BeCd4Te5 in I-4 by DFT-HSE06 → calculated widest band gap in the vicinity of the Fermi level 1.918 eV, calculated occupied-unoccupied gap 1.918 eV
TaNb2Mo3(110) in P4/mmm, 9.0 Å film by DFT-HSE06 → calculated VBM–CBM gap 0.0 eV
Pd6Cu5Ge in Cmmm, (010) surface, 18.9 Å film by r2SCAN+D3(BJ)-ATM (remark: doubtful: it includes the strain energy of another functional's geometry) → surface energy per unit area 1.9 J/m²
La2AgSn2(100) in P4/mbm, 15.2 Å film by DFT-r2SCAN → average distance from each atom to its closest neighbor 3.063 Å, z_max − z_min of the slab's atomic positions 14.32 Å, minimum atomic pair distance r_min 2.870 Å
Nb6RhAu in Pm-3, Rh_Au^× defect, 32-atom cell, from the pure elements by r2SCAN+D3(BJ) → defect formation energy -0.6 eV
LuAlLa6O2 in Pmma by DFT-r2SCAN → density ρ 6.655 g cm⁻³, average distance from each atom to its closest neighbor 2.741 Å, unit-cell parameter a 7.226 Å, b 5.090 Å, cell length c 14.48 Å, avg. distance from Al to its 12 NNs 3.583 Å
Ti4AlSnC2 in P-6m2, Ti_Sn^× defect, 32-atom cell by DFT-r2SCAN → average outward displacement of the defect's nearest neighbors -0.001 Å, maximum host-atom displacement Δr_max 0.035 Å
Mg2AuSn(110) in P4/mmm, 13.8 Å film by HSE03+SOC → work function 3.9 eV
YLuCu2C2 in Fmmm by PET-OMat-S (machine-learned potential) → atomic volume 15 Å^3/atom
Sr2ZnNBi in P21/m by PET-MAD-S 1.6+D3(BJ) (machine-learned potential) → G_VRH 28.40 GPa, isotropic Young's modulus in the Voigt–Reuss–Hill (VRH) scheme 70.91 GPa, ν (Hill average) 0.249, vL (polycrystal) 3.730 km s⁻¹, polycrystalline transverse sound velocity 2.158 km s⁻¹, θD from elastic constants 243.1 K
Mg2Cd2S3Se(010) in Cm, 6.2 Å film by PBEsol+D3(BJ) → calculated VBM–CBM gap 2.3 eV
LaRh2NiGa4(10-10) in R-3m, 6.0 Å film by r2SCAN+rVV10 (remark: doubtful: it includes the strain energy of another functional's geometry) → surface energy per unit area 1.8 J/m²
CsMnVCl6 in P312, (11-20) surface, 9.5 Å film by WC → ionization potential (IP) 5.3 eV
CuGaSiO4 in I2_12_12_1 by r2SCAN+D3(BJ) → calculated widest band gap in the vicinity of the Fermi level 0.743 eV, calculated occupied-unoccupied gap 0.743 eV
Ca4MgAu in F-43m, In_Mg defect, 1 in 4 by r2SCAN+D3(BJ)-ATM+SOC → substitutional energy -1.2 eV
InAlTe3 in R3m, Ga_Al defect, 1 in 7 by MACE-MPA-0 (machine-learned potential) (remark: doubtful: it includes the strain energy of another functional's geometry) → substitutional energy 0.0 eV
IrAl3(010) in Cmcm, 9.5 Å film by DFT-HSE06 (remark: doubtful: it includes the strain energy of another functional's geometry) → surface energy per unit area 1.6 J/m²
HfFeGe(001) in P4/nmm, 6.2 Å film by DFT-HSE06 → EA 3.0 eV
Co3Pt2Pd2Ni in P-4m2, Cu_Co defect (site 3 of 3), 1 in 12 by DFT-PBEsol → N(E) within ~0.4 eV of EF 1.239 states/eV per atom, spin polarisation of the electronic states near the Fermi level -55.23 %, total magnetization of the cell 28.72 μ_B, highest spin moment of any atom 1.947 μ_B
HfFe4Pt in F-43m by rVV10 → N(E) within ~0.4 eV of EF 0.993 states/eV per atom, spin polarisation of the electronic states near the Fermi level -18.59 %, highest spin moment of any atom 1.860 μ_B
MgSnP(100) in P4/nmm, 17.5 Å film by r2SCAN+SOC → calculated VBM–CBM gap 0.0 eV
SiGe in R3, neutral Ge vacancy (next to 2 Ge and 2 Si), 32-atom cell, Ge-rich by GAM (remark: doubtful: it includes the strain energy of another functional's geometry) → defect formation energy 1.5 eV
Zr2MnRh in P4/mmm by DFT-r2SCAN → lowest q = 0 optical phonon frequency ν_opt (minus sign if imaginary) 106.3 1/cm
FeCu2Al4 in I4/mmm, Co substituting for Cu, 10% Co by DFT-r2SCAN → unit-cell parameter a 4.045 Å, cell length c 11.65 Å, mean dopant-site bond length (CN = 13) 2.645 Å, ΔV/V (per-atom volumes) -0.677 %
RbKSb2S4(100) in C2, 19.0 Å film by DFT (LDA) → calculated Eg^dir 1.620 eV
HoVO4(110) in I4_1/amd, 10.0 Å film by DFT-PBEsol → ionization potential (IP) 6.6 eV
PtAu5 in Cmmm by DFT-HSE06 → calculated VBM–CBM gap 0.0 eV
CsK2HSe2O8 in Cm by DFT-HSE06 → density ρ 3.281 g cm⁻³, average distance from each atom to its closest neighbor 1.802 Å, unit-cell parameter a 11.04 Å, b 6.006 Å, cell length c 8.507 Å, β angle of the conventional unit cell 116.6 deg
HfMo2Ga2, slab model of the (100) surface, about 10 Å thick (on the ordered crystal's own axes), with Sn for the outermost Ga by DFT-HSE06 → N(E) within ~0.2 eV of EF 0.469 states/eV per atom
BaCaS2 in P63/mmc by DFT-r2SCAN → atomic volume 28 Å^3/atom
LaPTe in Pnma, (010) surface, 4.0 Å film by DFT-HSE06 (remark: doubtful: it includes the strain energy of another functional's geometry) → surface energy per unit area 0.5 J/m²
WRhPt3Ni in Cmcm by AM05 → N(E) within ~0.4 eV of EF 1.090 states/eV per atom